DFT results

compound; theory; energy per atom referenced to the Ama2 structure [meV per atom]
high quartz (SiO2); PBEsol+D3(BJ); -1.29